Computed values

Calculations on gaseous Si(nPr) (name: propylsilicon) with ωB97X-D3(BJ) yield a zero-point energy EZP of 2.529 eV.

With r²SCAN+rVV10, we obtain for a Cl atom (in Cl2HSi; bonded to Si; one of 2 alike) of reacted SiHCl3 (split into Cl2HSi (on Ge) and Cl (on Si)) on clean, dimerized Si₀.₅Ge₀.₅(100) with p(2x2) dimer buckling (surface coverage 0.82 nm⁻²) (remark: one random arrangement of the alloy; other products may be lower) a bond length d(Cl-Si) of 2.06 Å and a height above the topmost non-hydrogen atom of the adsorbate-free surface of 1.5 Å.

With ωB97M-V//ωB97X-D3(BJ), we obtain for gaseous Rh(MeCp) (name: (methylcyclopentadienyl)rhodium) a change in cation energy upon geometry optimization from the neutral structure of -0.21 eV and an energy change of the anion on relaxation from the neutral geometry of -0.03 eV.

Calculations on decomposition of adsorbed CHCCHCHC to adsorbed CCHCHC and adsorbed CH on the Ni(111) surface with rev-vdW-DF2 (remark: not checked against measurements) yield a reaction energy at infinite separation of the adsorbed species of 0.39 eV.

Calculations on an As atom (bonded to 1 H at 1.51 Å and 3 Ga at 2.44 to 2.52 Å; 1.3 Å into the GaAs from the interface) in a stack of HfO2 on GaAs(110) with PBEsol ΔSCF on HSE06 geometries (remark: atoms' shifts narrowly missed their lab check; one small model of the interface) yield an As 3d core-level shift with respect to the mean binding energy in the GaAs interior of 0.54 eV, an arsenic 3d binding energy shift excluding final-state effects, measured from the average line inside the GaAs of 0.29 eV and a final-state part of the As 3d CLS (vs. GaAs interior mean) of 0.25 eV.

With ωB97M-V/SMD//B3LYP-D4, we obtain for the reaction in which HOCl in water oxidizes the germanium–silicon bond of the SiGe model cluster Ge(SiH₃)(OH)₂-SiH₃ (1 M etchant, +3 explicit H2O, multi-step oxidation) (remark: this method missed its lab check; ωB97M-V's barriers for Ge and SiGe are far above those from measured etch rates) a contribution of the gas-phase electronic energy to Δ‡G at T = 25 °C of -10.8 kJ mol⁻¹, an implicit solvation contribution to the free energy barrier at 25 °C of 13.7 kJ mol⁻¹, a ΔZPE term of the free-energy barrier ΔG‡ at 25 °C of 7.0 kJ mol⁻¹, a thermal correction to ΔH‡ at 25 °C (ZPE not included) of -1.7 kJ mol⁻¹ and a −TΔS contribution to ΔG‡ at 25 °C of 57.4 kJ mol⁻¹.

Calculations on scandium monosilicide(010) surface in Cmcm, No. 63 (outer planes as cut: Si/Sc/Sc/Si at depths of 0.0/0.6/2.8/3.3 Å, axes: 4.0 × 9.9 × 3.7 Å) with rev-vdW-DF2 (remark: not checked against measurements) yield an electron work function of 4.93 eV.

With HSE06, we obtain for interstitial N in C in Fd-3m (in the lowest form on its migration path) (remark: the same calculation in r2SCAN missed its lab check) a V_rel (q = 0) of 9.7 Å^3.

With HSE06, we obtain for the Hᵢ-Hᵢ associate in monoclinic hafnium oxide (charge -1, spin 1/2, about Ci symmetry, nucleus: Hf with 2 H at 2.05 to 2.49 Å and 7 O at 2.07 to 2.28 Å, 2.05 Å from the atom with the most spin, mean of 2 alike) (remark: this charge is never the stable one) a Voronoi spin population of the atom of 0.132 electrons, a s-projected spin magnetization within the atom's PAW sphere of 0.003 electrons, a local p-channel spin population (PAW-sphere projection) of 0.005 electrons and a d-orbital spin population in the atom's PAW sphere of 0.146 electrons.

Calculations on Oᵢ in β-silicon nitride in P6₃/m, No. 176 (in the lowest-energy configuration along its migration path) with HSE06 (remark: not checked against measurements) yield an algebraically smallest eigenvalue of Pij, the elastic dipole tensor, in the 0 charge state (positive if the crystal expands) of -1.3 eV, a middle principal value of the elastic dipole tensor Pij at q = 0 (positive = expands the crystal) of 5.8 eV and a largest eigenvalue of the defect force-dipole tensor at charge 0 (positive when the defect expands the lattice) of 8.0 eV.

Calculations on a Zn atom (bonded to 4 O; 3.30 Å from the defect) at an O vacancy holding one H (charge -1; as H on metal; the missing O was bonded to 4 Zn; nearest metals Zn at 1.1 Å, Zn at 1.6 Å, Zn at 2.2 Å, Zn at 3.2 Å and Zn at 3.3 Å) in amorphous 1:1:4 indium-gallium-zinc oxide with HSE06 on r²SCAN geometries (remark: such values missed their lab check; a learned potential made the glass; metals trap two of the electrons, and in HSE06 such forms are almost never as stable as charge +1; includes a lasting rearrangement of the glass) yield a C_Q(⁶⁷Zn) of -12.8 MHz.

With rev-vdW-DF2, we obtain for solid Fe(tmeda)(hfac)2 (molecular solid crystallizing in P21/c, primitive cell containing 4 formula units) (remark: this method missed its lab check on differences between like compounds; this functional's sublimation energies depend on the pseudopotentials) a sublimation energy at 0 K without ZPE of 131.7 kJ mol⁻¹, a heat of sublimation at 298 K (approximated as static energy − 2RT) of 126.7 kJ mol⁻¹, an energy required to separate the crystal into isolated molecules frozen at their crystal geometry of 140.9 kJ mol⁻¹ and an intramolecular energy change on going from the crystal conformation to the relaxed gas-phase conformation of -9.2 kJ mol⁻¹.

With HSE06 on r²SCAN geometries, we obtain for an O atom (bonded to 4 In; 3.67 Å from the defect) at an O vacancy (charge 0; the missing O was bonded to 3 In; nearest metals In at 1.7 Å, In at 2.0 Å, In at 2.1 Å, In at 3.7 Å and In at 3.7 Å) in amorphous indium-gallium oxide (3:1 In:Ga) (remark: such values missed their lab check; a learned potential made the glass; the structure isn't a minimum in HSE06; it may ionize in a larger cell) a ¹⁷O quadrupolar coupling constant C_Q of -2.36 MHz.

With RPBE//r²SCAN+rVV10, we obtain for the reaction O-H* + (O)2HfCl2* → (O)3HfCl* + HCl (later ligand exchange; following O-H* + HfCl4 → O-HfCl3* + HCl and then O-H* + O-HfCl3* → (O)2HfCl2* + HCl; the grafted Hf is bonded to two O and one OH of the surface) on amorphous SiO2 with 4.1 OH per nm² (1.45 nm² cell) (remark: r2SCAN+rVV10 missed its lab check on barriers; one patch of a glass that a learned potential made) an activation barrier of 0.87 eV, a backward barrier from the adsorbed products of 0.22 eV and an effective energy barrier including the desorption step (largest climb from any state to any later state) of 0.87 eV.

With harmonic transition-state theory on RPBE//rev-vdW-DF2, we obtain for CH₃CHCH* → CH₃CCH* + H* on the Al-terminated RuAl(100) surface a log10 of the forward rate coefficient in s⁻¹ at 200 °C of -2.3, a log10 of the forward rate coefficient in s⁻¹ at 300 °C of 0.1 and a log10 of the forward rate coefficient in s⁻¹ at 400 °C of 1.8.

Calculations on the reaction Ti(N(CH3)2)* → Ti(CH3NCH2)* + H* on Al-terminated Al3Ti(110) with RPBE//rev-vdW-DF2 (remark: this method puts whole depositions too far uphill; the program warned about an electronic state) yield a reaction energy at infinite separation of the adsorbed species of 0.22 eV.

With harmonic transition-state theory on r²SCAN+rVV10//rev-vdW-DF2, we obtain for CH₂C(C)CH₂* + O* -> CH₂C(C)CH* + OH* on Mo (111) (remark: the same calculation in rev-vdW-DF2 missed its lab check on barriers) a log10 of the forward reaction rate per site in s⁻¹ at unit coverages and 200 °C of 3.9, a log10 of the forward reaction rate per site in s⁻¹ at unit coverages and 300 °C of 5.4, a log10 of the forward reaction rate per site in s⁻¹ at unit coverages and 400 °C of 6.5 and a log10 kb (s⁻¹ per site, unit coverages) at 300 °C of 5.7.

Calculations on SiCl₂F adsorbed on Si-terminated IrSi(011) (axes b < a < c) with optB88-vdW//rev-vdW-DF2 (remark: the same calculation in rev-vdW-DF2 missed its lab check; some starts fell apart, so it may be short-lived) yield a formation energy relative to HF(g), SiH₄(g), HCl(g) and H₂(g) of -4.40 eV.

Calculations on a C atom (bonded to 1 F at 1.43 Å and 3 Si at 1.88 to 1.90 Å; bonded to the added F; 0.8 Å into the 4H-SiC from the interface at the C face (000-1) of 4H-SiC) at a C dangling bond (backed by three Si) with added F (charge -2; 0.1 Å into the 4H-SiC from the interface at the C face (000-1) of 4H-SiC) in a stack of SiO2 on the polar faces of 4H-SiC (model 3) with r²SCAN ΔSCF on HSE06 geometries (remark: atoms' shifts narrowly missed their lab check; one small model of the interface) yield a C 1s binding energy shift with respect to the average in the interior of defect-free 4H-SiC of 1.10 eV.

Calculations on one Co atom on a free-standing h-BN sheet, one layer thick, with a 21.8° grain boundary built from 5-7 dislocation cores with N-N bonds (at the top of the penetration barrier) with r²SCAN+rVV10 (remark: the highest hop lies on one face, not in the crossing) yield a signed height from the midplane of the layer, positive above of 1.83 Å, a Bader charge of Co of 0.42 e, a Hirshfeld magnetic moment of Co of 3.21 Bohr magnetons, a total spin moment of the cell of 3 Bohr magnetons, a nearest-neighbour Co–N distance of 1.89 Å and a sheet deformation energy of 2.10 eV.

With scalar-relativistic ωB97M-V, we obtain for an isolated pair of neutral Ca and Pb atoms (lowest electronic state found, relative to the separate atoms) (remark: not checked against measurements) an energy relative to the separated atoms at R = 0.7 Å of 753.4 eV, an energy relative to the separated atoms at R = 0.8 Å of 459.7 eV and an energy relative to the separated atoms at R = 0.9 Å of 293.3 eV.

Calculations on the gas-phase reaction S(NEt2)2 → S(NEt2) + NEt2 with a collision-limit estimate on CCSD(T)//PBE0-D3(BJ) (remark: not checked against measurements) yield a log₁₀ of the upper-bound high-pressure-limit rate coefficient in s⁻¹ at 200 °C of -1.3, a log₁₀ of the upper-bound high-pressure-limit rate coefficient in s⁻¹ at 300 °C of 2.4 and a log₁₀ of the upper-bound high-pressure-limit rate coefficient in s⁻¹ at 400 °C of 5.1.

With PBEsol on r²SCAN+rVV10 geometries, we obtain for a shorted ZrO₂-based FeCAP (Pca21 phase, (111) orientation) with CoSi₂(111) electrodes terminated by silicon (single-domain film of 6 cation layers, abrupt interfaces, fluorite CoSi₂ coherently strained to the film, cubic fluorite as the polarization reference) (remark: the same calculation in HSE06 missed its lab check) an electron injection barrier at the electrode from which the polarization points away of 1.12 eV, an EC − EF at the interface that the polarisation points towards of 1.22 eV, a hole barrier Φh at the interface with negative bound polarization charge of 2.73 eV and a hole barrier Φh at the interface with positive bound polarization charge of 2.63 eV.

Calculations on the reaction Mo(CO)6 → Mo(CO)5* + CO* (with further changes of bonds) on bare C54-TiSi2(001) (1.57 nm² cell) with RPBE//r²SCAN+rVV10 (remark: r2SCAN+rVV10 missed its lab check on barriers; other bonds change too; the slab has a lower form) yield a TS energy relative to separated reactants of -0.29 eV.